First-principles data

borophosphosilicate glass (Si28B6P4O75, B:P:Si = 3:2:14), reaction B-O + HBr → B-Br + H-O of one molecule with one B-O bond, at one 1.38 Å bond picked for a low transition state, with the attacked B bonded to 3 O, and the leaving O to 1 B and 1 Si at an angle of 127° to the bond, before the molecule comes by r²SCAN+rVV10 (remark: the glass is a bond-switching model) => net atomic charge on the attacked B (Bader) 2.41 e, q_Bader(leaving O) -1.63 e